Simulation summary

Formula	Symmetry	Case	measured	Functional	Remark	Result
AgSnSiGeTe4	P2/m, No. 10	-	-	BEEF-vdW	doubtful: it includes the strain energy of another functional's geometry	ΔH_mix relative to AgSnGe2Te4 (P2/m) and AgSnSi2Te4 (P2/m) 1.449 meV per atom
LaAlOSe2	C2/m, No. 12	-	-	GGA-PBEsol	-	heat of formation -2.10 eV atom⁻¹
Zr2PtSi2	Immm, No. 71	-	-	r²SCAN	-	average volume per atom 16.9 A^3/atom
YPdAs	P31m, No. 157	-	-	r²SCAN	-	lattice parameter a 7.084 Å; cell length c 3.998 Å
SrAg2GaGe	I4mm, No. 107	-	-	r²SCAN	doubtful: it includes the strain energy of another functional's geometry	heat of formation -0.36 eV atom⁻¹
Fe8N	I4/mmm	(101) surface, 4.1 Å film	-	HSE	-	N(E) within ~0.2 eV of EF 0.350 states/eV per atom; near-EF spin polarization -61.58 %; maximum atom-resolved spin moment 3.175 μ_B
η2-AlCu	-	-	-	GGA-PBEsol	-	N(E) within ~0.4 eV of EF 0.209 states/eV per atom
BaSrSiO4	P2_1/m, No. 11	neutral O vacancy defect (site 1 of 3), 28-atom cell, from the pure elements	-	r2SCAN+D4	-	formation energy E_f 6.23 eV
Fr2NbBr6	Fm-3m, No. 225	(111) facet, 12.4 Å film	-	GGA-PBEsol	-	WF 3.95 eV
Ga2AlInAs3Sb	Cm	-	-	r²SCAN	-	ΔH_mix relative to Ga2Al2As3Sb (Cmm2) and Ga2In2As3Sb (Cmm2) 4.886 meV per atom
Zr3Ru4Ga	R-3m, No. 166	neutral Zr vacancy defect (14-fold site), 32-atom cell	-	GGA-PBEsol	-	N(E) within ~0.4 eV of EF 0.552 states/eV per atom
CsRbAg2S6	C2, No. 5	-	-	HSE	-	hole conductivity effective mass (directional harmonic mean) 3.096 m_0; ΔH_mix relative to CsAgS3 (C2/c) and RbAgS3 (C2/c) 1.560 meV per atom
SrNi2Si2N	I4/mmm	-	-	HSEsol	-	N(E) within ~0.4 eV of EF 0.254 states/eV per atom
AuCu2NiSn2	C2/m, No. 12	(100) facet, 19.5 Å film	-	HSE	-	calculated band gap Eg 0.00 eV
orthorhombic SrSnO3	Pnma, No. 62	Bi-for-Sn substitution, 1 in 8	-	GGA-PBEsol	-	M_tot per cell 0.926 μ_B; maximum atom-resolved spin moment 0.129 μ_B
cubic SrTiO3	Pm-3m, No. 221	Au-for-Ti substitution, 25% Au	undoped SrTiO3 (Pm-3m): band gap 3.2 eV (bulk)	HSE	doubtful: the cell's symmetry or starting geometry may have kept it from a lower structure	calculated width of the largest electronic gap close to EF 1.579 eV; calculated gap between the highest occupied and lowest unoccupied levels 0.000 eV
Mg3SeTe2	Cc, No. 9	(010) facet, 20.0 Å film	-	GGA-PBEsol	-	calculated minimum direct band gap 2.310 eV
Ba3SiO5	I4/mcm, No. 140	Lu-for-Ba substitution (8-fold site), 1 in 12	-	HSE	-	calculated width of the largest electronic gap close to EF 3.101 eV; calculated gap between the highest occupied and lowest unoccupied levels 1.154 eV; M_tot per cell 1 μ_B; maximum atom-resolved spin moment 0.247 μ_B
LaY2ScO6	Cm, No. 8	-	-	r²SCAN	-	heat of formation -3.73 eV atom⁻¹
Ti3Fe8Al	R3m, No. 160	neutral Ti vacancy defect (next to 1 Al, 12 Fe and 3 Ti), 36-atom cell	-	GGA-PBEsol	doubtful	average nearest-neighbor outward relaxation at the defect site -0.028 Å; largest host-atom relaxation distance 0.183 Å
La4RuIr	Cmmm, No. 65	(100) facet, 4.7 Å film	-	r²SCAN	doubtful	N(E) within ~0.2 eV of EF 1.041 states/eV per atom
Mg2Ge2P3Sb	C2, No. 5	-	-	SevenNet-l3i5 (machine-learned potential)	-	B0 56 GPa
Ti5Ge	Cmmm, No. 65	(010) facet, 6.4 Å film	-	GGA-PBEsol	-	γ_surf 2.11 J m⁻²
IrCu3Al6	P3m1, No. 156	(11-20) facet, 8.3 Å film	-	DFT-LDA	-	WF 4.63 eV
Ni5Si	P-62m, No. 189	(10-10) facet, 3.7 Å film	-	r²SCAN	-	γ_surf 2.40 J m⁻²
Ti4W	P2_1/m, No. 11	-	-	GGA-PBEsol	-	B0 138 GPa
Pt3Ag2	P1, No. 1	neutral Ag vacancy defect (site 3 of 4), 30-atom cell, Pt-rich	-	r2SCAN+SOC	doubtful: it includes the strain energy of another functional's geometry	formation energy E_f 1.18 eV
Rb2K2Zn2SiGe	Amm2, No. 38	-	-	HSE	-	electron effective mass m* 0.46 m_0
Sc4Pt3Ga	R-3m, No. 166	(11-20) facet, 4.6 Å film	-	r²SCAN	-	mean NN distance 2.666 Å; distance between the top and bottom atomic planes of the slab 2.498 Å; closest atom–atom distance 2.614 Å
Sr2CuNi3Sb4	C222, No. 21	Ag-for-Ni substitution (5-fold site), 1 in 9	-	HSE	-	substitution energy 0.57 eV
La2Sb	P4/nmm, No. 129	neutral La vacancy defect (5-fold site), 24-atom cell	-	GGA-PBEsol	-	N(E) within ~0.4 eV of EF 1.170 states/eV per atom
Al10AsP7Sb2	Pm, No. 6	-	-	GGA-PBEsol	-	N(E) within ~0.4 eV of EF 0.276 states/eV per atom; ΔH_mix relative to Al5As4Sb (R-3m) and Al5P4Sb (R-3m) 3.257 meV per atom